Simulation summary

| Compound | Symmetry | System | Functional | Remark | Result |
|---|---|---|---|---|---|
| monoclinic zirconium(IV) oxide | No. 14 | native oxygen interstitial, charge -1, spin 1/2, about C1 symmetry, nucleus: O with 3 Zr at 2.05 to 2.16 Å, 2.52 Å from the atom with the most spin | r2SCAN on HSE06 geometries | this charge is never the stable one; in a test radical the isotropic part was over 25% off the all-electron value | isotropic ¹⁷O HFCC -10.4 MHz; ¹⁷O dipolar hyperfine coupling T (A∥ = a_iso + 2T) -6.80 MHz |
| gas-phase dissociative electron attachment e⁻ + 2-C4F8 → CF3CFCCF3 + F⁻ | - | parent molecule: (E)-octafluoro-2-butene | PBE0-D3(BJ)//ωB97X-D3(BJ) | not checked against measurements | E_th (thermochemical, 0 K) 1.74 eV |
| gaseous HfF4(PH3) | - | name: tetrafluoro(phosphine)hafnium | binary-encounter-Bethe (BEB) theory on Hartree-Fock orbitals with an ωB97M-V threshold | not checked against measurements; Hartree-Fock's electronic state may differ from DFT's | k_iz (Maxwellian, T_e = 2 eV) 5.9e-17 m³/s; k_iz (Maxwellian, T_e = 3 eV) 7.3e-16 m³/s; k_iz (Maxwellian, T_e = 5 eV) 7e-15 m³/s; k_iz (Maxwellian, T_e = 10 eV) 5.1e-14 m³/s |
| Ni5Ge3 | C2/c | r2SCAN structure, axes c < b < a | PBEsol | - | average Fermi velocity 3.30 ×10⁵ m/s |
| gaseous PbF4 | - | - | PBE0-D3(BJ) | - | coordination bond length Pb-F, central atom to ligand 1.972 Å; IAO net atomic charge on the central lead atom 2.10 e; q(Pb) of the central atom from Bader analysis 2.42 e |
| alpha-Al2O3 | R-3c | F on O's site next to N on O's site, charge 0 | r2SCAN | such values missed their lab check | initial-state O 1s BE shift vs. pristine bulk (one atom, 2.2 Å from defect center) -0.15 eV; O 1s binding energy shift from the defect-free crystal in the initial-state approximation, for one atom 2.4 Å from the defect centre (lower value of 2 site types at this distance) -0.17 eV; initial-state ΔE_B(O 1s) w.r.t. perfect crystal (one atom at r = 2.4 Å from defect center, higher-valued of 2 site types at this r) 0.08 eV; initial-state O 1s BE shift vs. pristine bulk (one atom, 2.9 Å from defect center) 0.18 eV; initial-state O 1s BE shift vs. pristine bulk (one atom, 3.2 Å from defect center) -0.13 eV; initial-state O 1s BE shift vs. pristine bulk (one atom, 3.4 Å from defect center) 0.10 eV |
| Ga5 Ta6 | No. 194 | r2SCAN structure | HSE06 | - | average Fermi velocity 4.45 ×10⁵ m/s |
| an N vacancy near the interface of pseudomorphic Al0.25Ga0.75N on GaN(0001) | - | 6.1 Å into the Al0.25Ga0.75N from interface 1, the Ga face, (0001), of GaN against Al0.25Ga0.75N, at a site bonded to 1 Al + 3 Ga | TASK | one site in one model; the same calculation in HSE06 missed its lab check | E_t − E_v (+1/0), GaN 2.76 eV; E_t − E_v (0/-1), GaN 2.93 eV |
| *CH3I → *CH3 + *I on the N/Ti-terminated TiN(100) facet | - | - | harmonic transition-state theory on RPBE//rev-vdW-DF2 | - | log10(k_rev/s⁻¹) at 300 °C, per site at unit coverages -3.5; log₁₀ of the surface reaction probability per collision from the gas phase at 300 °C -6.6 |
| anatase polymorph of TiO2 with 1 O-site vacancy and substitution of 2 Ti by Lu per 16 formula units | - | lowest arrangement found, stress-free | r2SCAN+rVV10 | this method missed its lab check; the rutile cell can't hold a distortion that may lower it; these methods wrongly put other TiO2 phases below rutile | relative energy (rutile = 0) 9.5 meV per formula unit |
| 4H-carborundum | - | mercury substitutional on silicon, on the hexagonal site of Si, net spin 2 μB at charge 0 and 1 μB at charge -1 | HSE06 | - | configuration-coordinate difference ΔQ between the q = 0 and q = -1 equilibrium geometries 1.17 amu^½ Å; maximum ionic displacement between the 0 and -1 charge states 0.07 Å |
| HfCl4 on the pristine bixbyite Y2O3 (111) surface | - | coverage 0.52 per nm², intact | r2SCAN+rVV10 | at best metastable, as a reacted form is lower in r2SCAN+rVV10 | adsorbate net charge from Bader analysis -0.37 e; ΔE_vac on adsorption 0.49 eV |
| Heusler Ni2ZnGe | - | - | r2SCAN | not checked against measurements | electron-phonon coupling constant λ 0.596; transport EPC constant λ_tr 0.733; logarithmically averaged phonon energy ħω_log 10.6 meV |
| adsorbate-free Cu(111) | - | etch step HCl(g) → Cl (on 3 Cu) + H (on 3 Cu) (HCl breaking its H-Cl bond), 0.88 nm² cell | rev-vdW-DF2//r2SCAN+rVV10 | not checked against measurements | barrier height measured from the adsorbed state 0.23 eV; apparent activation barrier relative to the separated reactants 0.06 eV; reverse activation energy 1.28 eV; overall barrier height, max(E_j − E_i) for state j after state i 0.23 eV |
| O interstitial in the (101) twin boundary of TiSi2 with the C54 structure | - | one solute atom per 0.80 nm², with a the shortest axis and c the longest | r2SCAN | not checked against measurements; the host has moments that may be an artifact | free-surface minus interface segregation energy per solute atom (Rice-Wang, negative = embrittling), with the most stable site on either fracture surface -2.83 eV; ΔW_sep per unit area with the solute on its preferred fracture surface, at the most stable site -0.56 J/m2; ΔE_seg,surf vs interstitial site in bulk TiSi2, most stable site on either fracture surface, negative if bound -3.29 eV |
| gaseous Zn(NMe2)2 | - | name: bis(dimethylamido)zinc | ωB97M-V//ωB97X-D3(BJ) | not checked against measurements; the ion is at best metastable | adiabatic EA -0.02 eV; VDE of the anion 1.06 eV |
| monoclinic HfO2(-111) hydroxylated to 2.3 bridged and 2.3 terminal OH groups/nm² | - | Cl atom (bonded to B; accepting an H bond from O) of intact adsorbed BCl3, coverage 0.76 per nm² | PBEsol ΔSCF on r2SCAN+rVV10 geometries | not checked against measurements; a bond of the surface opens | ΔE_B(Cl 2p3/2) relative to B-bonded Cl in BCl3 gas -2.54 eV |
| quartz (silicon(IV) oxide) | No. 154 | iridium substitutional on silicon, charge +2, spin 1/2, about C2 symmetry, nucleus: O with 1 Si at 1.74 Å and 1 Ir at 1.80 Å, 1.8 Å from the atom with the most spin, mean of 2 alike | HSE06 | - | smallest-magnitude principal value of the ¹⁷O hyperfine tensor 9.87 MHz; oxygen-17 hyperfine interaction tensor eigenvalue with the middle absolute value 20.6 MHz; largest-magnitude principal value of the ¹⁷O hyperfine tensor -65.6 MHz; core spin-polarisation contribution to A_iso(¹⁷O) 17.8 MHz |
| wurtzite Al0.75Sc0.25N containing 4.17 at.% gadolinium relative to total cations | - | stress-free, one quasi-random Al34Sc12Gd2N48 cell, single domain | r2SCAN+rVV10 | not checked against measurements | elastic stiffness coefficient c11 (Voigt notation) 312 GPa; elastic stiffness coefficient c12 (Voigt notation) 146 GPa; elastic stiffness coefficient c13 (Voigt notation) 128 GPa; elastic stiffness coefficient c33 (Voigt notation) 244 GPa; elastic stiffness coefficient c44 (Voigt notation) 99 GPa |
| the reaction AlH(CH3)2* → Al(CH3)2* + H* on Al/Ni-terminated NiAl(110) | - | - | rev-vdW-DF2 | this method missed its lab check | E_TS − E_IS, with the adsorbed reactant as initial state 0.06 eV; saddle-point energy with respect to the gaseous reactant -1.72 eV |
| OH- and NH-terminated β-Si3N4(0001) (6.0 OH/nm², 6.0 NH/nm²) | - | reaction O-H* + MoO2Br2 → O-MoO2Br* + HBr, 1.50 nm² cell | ωB97M-V//r2SCAN+rVV10 | not checked against measurements; the slab has a lower form | adsorbed-product state energy with respect to the isolated reactants -0.21 eV; overall energy change of reaction from isolated reactants to isolated products -0.03 eV; product desorption energy 0.18 eV |
| an isolated pair of neutral Nb and Hf atoms | - | lowest electronic state found, spin-unrestricted | scalar-relativistic PBE0 | unlike r2SCAN's | number of excess majority-spin electrons at a distance of 1.8 Å 3 |
| diamond cubic elemental silicon | No. 227 | tantalum interstitial defect, charge 0, spin 1/2, about C3v symmetry, nucleus: Si with 4 Si at 2.35 to 2.48 Å and 1 Ta at 2.73 Å, 2.73 Å from the atom with the most spin, mean of 3 alike | r2SCAN on HSE06 geometries | sensitive to the k-mesh; the isotropic part lacks core polarization | Fermi-contact hyperfine coupling a for silicon-29 -12.5 MHz; axial component b of the ²⁹Si hyperfine tensor (A∥ = a + 2b) -9.43 MHz |
| Al | Fm-3m | randomly placed interstitial B atoms, 5.8 per 100 lattice sites, atoms at rest, averaged over directions | LDA + Kubo-Greenwood on PBEsol geometries | not checked against measurements | residual resistivity ρ_0 13.8 μΩ cm; residual electrical resistivity normalized by defect concentration 2.4 μΩ cm per % of sites |